DFT results

Within LAK, BaPdO3 [Pm-3m, cubic] is found to have a formation energy per atom of -1.57 eV atom⁻¹.
Within DFT (r2SCAN), HfIn2Sn [I-4m2, tetragonal] is found to have a formation energy per atom of -0.11 eV atom⁻¹.
Within hybrid DFT (HSE06), La2TlTe [Cmcm] is found to have a formation energy per atom of -1.20 eV atom⁻¹.
Within r²SCAN+D4, Bi3O4I [P4/mmm, tetragonal] is found to have a formation energy per atom of -1.31 eV atom⁻¹.
Sr2AgAuO4 [C2/m, monoclinic] was studied in SevenNet-l3i5 (machine-learned potential), where its formation energy per atom equals -1.48 eV atom⁻¹.
TaNbRu [Fmmm, orthorhombic] was studied in r²SCAN+rVV10, where its formation energy per atom equals -0.10 eV atom⁻¹.
HfMo3CN3 [Amm2] was studied in hybrid DFT (HSE06) (remark: doubtful: it includes the strain energy of another functional's geometry), where its formation energy per atom equals -0.46 eV atom⁻¹.
Within optPBE-vdW, MgCuIn [F-43m, cubic] is found to have a formation energy per atom of -0.08 eV atom⁻¹.
Ta3Cu2Al3 [P3m1] was studied in DFT (LDA) (remark: doubtful: it includes the strain energy of another functional's geometry), where its formation energy per atom equals -0.01 eV atom⁻¹.
Within WC, Ca2ZnH3O3F3 [Cm, monoclinic] (remark: doubtful: it includes the strain energy of another functional's geometry) is found to have a formation energy per atom of -2.34 eV atom⁻¹.
LaPtAu2 [I4/mmm] was studied in vdW-DF-C09, where its formation energy per atom equals -0.65 eV atom⁻¹.
Within DFT-PBEsol, MgLi2TiSe4 [I-4, tetragonal] is found to have a formation energy per atom of -1.11 eV atom⁻¹.
Ag2ZnPbS4 [I-4] was studied in DFT (r2SCAN), where its formation energy per atom equals -0.39 eV atom⁻¹.
BaTeBr [Immm] was studied in optPBE-vdW, where its formation energy per atom equals -1.92 eV atom⁻¹.
ordered Cs0.5K0.5BiO2 [C2, monoclinic] was studied in DFT (LDA), where its formation energy per atom equals -1.40 eV atom⁻¹.
LaScRh [P4/nmm] was studied in hybrid DFT (HSE06), where its formation energy per atom equals -0.75 eV atom⁻¹.